1. a-InZnO (In:Zn = 1:1), O atom (of those within 4 Å) whose 1s level changes most at an O vacancy holding one H (charge -1; with two electrons trapped on metals): LAK on r2SCAN geometries (remark: such values missed their lab check; a learned potential made the glass; most sites may ionize in a larger cell; some sites aren't minima in HSE06; most sites are probably less stable than at charge +1) average absolute ¹⁷O quadrupole coupling constant C_Q for the 4 sites where O is bonded to 1 In and 3 Zn 2.68 MHz
2. amorphous In-Ga-Zn oxide (In:Ga:Zn = 1:1:2), O atom (of those within 4 Å) whose 1s level changes most at an O vacancy holding two H (charge 0): HSE06 on r2SCAN geometries (remark: such values missed their lab check; a learned potential made the glass; some sites include a lasting rearrangement of the glass) mean magnitude of the ¹⁷O quadrupolar coupling constant C_Q over 8 sites 2.77 MHz, minimum magnitude of the ¹⁷O quadrupolar coupling constant C_Q over 8 sites 1.18 MHz, ¹⁷O C_Q magnitude (max of 8 sites) 5.46 MHz, variability (1 SD) in the magnitude of the ¹⁷O QCC (C_Q) across 8 sites 1.48 MHz
3. amorphous In₂O₃, O atom (of those within 4 Å) whose 1s level changes most at interstitial H (charge -1): LAK on r2SCAN geometries (remark: such values missed their lab check; a learned potential made the glass; some sites aren't minima in HSE06; some sites include a lasting rearrangement of the glass; most sites probably have a lower form) mean magnitude of the ¹⁷O quadrupolar coupling constant C_Q over 28 sites 2.92 MHz, minimum magnitude of the ¹⁷O quadrupolar coupling constant C_Q over 28 sites 0.91 MHz, ¹⁷O C_Q magnitude (max of 28 sites) 4.36 MHz, variability (1 SD) in the magnitude of the ¹⁷O QCC (C_Q) across 28 sites 0.97 MHz, mean ¹⁷O abs(C_Q), 10 sites bonded to 3 In 3.84 MHz, mean ¹⁷O abs(C_Q), 18 sites bonded to 4 In 2.42 MHz
4. amorphous In-Ga oxide (In:Ga = 2:1), hydroxyl's O at interstitial H (charge +1): HSE06 on r2SCAN geometries (remark: such values missed their lab check; a learned potential made the glass; some sites include a lasting rearrangement of the glass) mean magnitude of the ¹⁷O quadrupolar coupling constant C_Q over 33 sites 5.25 MHz, minimum magnitude of the ¹⁷O quadrupolar coupling constant C_Q over 33 sites 2.96 MHz, ¹⁷O C_Q magnitude (max of 33 sites) 8.06 MHz, variability (1 SD) in the magnitude of the ¹⁷O QCC (C_Q) across 33 sites 1.30 MHz, mean ¹⁷O abs(C_Q), 7 sites bonded to 2 In 6.57 MHz, average absolute ¹⁷O quadrupole coupling constant C_Q for the 4 sites where O is bonded to 2 In and 1 Ga 5.75 MHz